Si dangling bond (backed by three C) with As in place of the Si near the interface of nitrided SiO2 on the polar faces of 4H-SiC, 0.7 Å into the 4H-SiC from interface 1, the Si face, (0001), of 4H-SiC against nitrided SiO2; HISS (remark: one site in one model; one charge is only metastable; the same calculation in HSE06 missed its lab check); Fermi level above the 4H-SiC VBM at which charge states +2 and +1 have equal formation energy: -0.37 eV